We ran RPBE on rescaled rev-vdW-DF2 geometries on Br in place of one Ru atom in the top plane of the Ru(0001) surface (Br relaxes off the site) (remark: the same calculation in rev-vdW-DF2 missed its lab check on pure metals) and found that its reaction energy for substituting Br for Ru, consuming HBr(g) and yielding ½ H2(g) and Ru(s) is -0.15 eV and its segregation energy relative to the equivalent site 4.2 Å below the surface (negative if this site is favored) is -4.89 eV.